Simulation summary

LaRh2B2N (I4/mmm, no. 139); r2SCAN; ρλ figure of merit along the worst transport axis: 22.3 ×10⁻¹⁶ Ω m²
Sc3Hf2Co2 (C2/m, no. 12); r2SCAN; normalized volume derivative of the magnetic moment, (V/M)(dM/dV): 3.00; bulk modulus (K): 86.5 GPa